Within r²SCAN+rVV10, the etch step (*Ge)3GeCl + H2O(g) → (*Ge)2GeCl(OH) + *GeH (H2O breaking the Ge-Ge back bond) on (111) surface of germanium with one H atop every top-layer Ge atom (surface unit cell of 1.25 nm²) is found to have a Ge-O distance at the transition state (a bond that the reaction forms) of 1.90 Å, a Ge-H distance at the transition state (a bond that the reaction forms) of 1.70 Å, a O-H distance at the transition state (a bond that the reaction breaks) of 1.27 Å, a Ge-Ge distance at the transition state (a bond that the reaction breaks) of 3.32 Å and a lower bound on the transition state's imaginary frequency of 871 cm-1.